DFT results

crystal  symmetry  method  elastic tensor component C44 [GPa]
Ta5VC6  P-3m1, no. 164  PET-MAD-S 1.6 (machine-learned potential)  208.5